1. PbSb₂Te₄, two-dimensional structure, bilayer, parallel stacking, Te over Te: DFT (PBE) E_vac − E_CBM 4.3 eV
2. iron monoboride (No. 62): DFT (PBEsol) net magnetization 0.6 μB per atom [expt.: saturation moment per atom = 0.56 μB (FeB type, bulk magnetic measurements)]